Calculated properties

Sb2Se2SnTe2 (#160); SevenNet-l3i5+D3(BJ) (machine-learned potential); minimum optical phonon frequency ω_min at the Γ point (imaginary modes negative): 39.08 cm⁻¹